{"compound": "wurtzite AlN", "space_group": "P63mc", "system": "Mn on Al's site, charge +1, spin 3/2, about Cs symmetry, nucleus: Al with 4 N at 1.87 to 1.94 Å, 3.11 Å from the atom with the most spin, mean of 2 alike", "method": "HSE", "remark": "the isotropic part lacks core polarization", "isotropic ²⁷Al hyperfine coupling a [MHz]": 6.43, "axial ²⁷Al hyperfine coupling b (A∥ = a + 2b) [MHz]": 0.91}
{"compound": "alpha-Al₂O₃", "system": "(Mg_Al–C_Al) defect complex, charge +3, spin 3/2, about C1 symmetry, nucleus: Al with 6 O at 1.83 to 2.02 Å, 2.02 Å from the atom with the most spin", "method": "HSE", "remark": "the ground state is unsure; the isotropic part lacks core polarization", "isotropic ²⁷Al hyperfine coupling a [MHz]": -11.2, "axial ²⁷Al hyperfine coupling b (A∥ = a + 2b) [MHz]": -0.14}